{"compound": "CH3NHCH2CH2 adsorbed on Ni/Si-terminated NiSi(111)", "method": "rev-vdW-DF2", "shortest bond from adsorbate C to surface Si [Å]": 1.92, "shortest bond from adsorbate N to surface Si [Å]": 2.03, "C-C bond length within the adsorbate [Å]": 1.53, "longest C-N bond length within the adsorbate [Å]": 1.51}
{"compound": "C2H2 on unpassivated C54-TiSi2(001)", "system": "coverage 0.64 per nm², intact", "method": "RPBE", "remark": "the thin slab distorts; the surface is metastable, as it has a lower form", "shortest bond from adsorbate C to surface Si [Å]": 1.89}
{"compound": "adsorbed CCHCHCC on Sc–Si-terminated ScSi(010) (lattice constants ordered c < a < b)", "method": "rev-vdW-DF2", "shortest bond from adsorbate C to surface Si [Å]": 1.91, "shortest bond from adsorbate C to surface Sc [Å]": 2.21, "longest C-C bond length within the adsorbate [Å]": 1.44, "C-H bond length within the adsorbate [Å]": 1.10}
{"compound": "cyclic surface species [C(CCH3)CHCHCHCH] on the Si termination of CoSi2(111)", "method": "rev-vdW-DF2", "shortest bond from adsorbate C to surface Si [Å]": 1.85, "shortest bond from adsorbate C to surface Co [Å]": 2.19, "longest C-C bond length within the adsorbate [Å]": 1.51}